{"compound": "FeKP2S7", "space_group": "C2, no. 5", "method": "DFT (r2SCAN)", "mh at 12° to [100] [m0]": 2.6, "mh* (12° from c*) [m0]": 5.0, "hole effective mass along b [m0]": 5.7}